Computed values

| Compound | Space group | Method | Remark | Energy relative to the Ibam structure [meV/atom] |
|---|---|---|---|---|
| silicon disulfide (SiS2) | P63/mmc | DFT (r2SCAN) | doubtful: it includes the strain energy of another functional's geometry | 626.6 |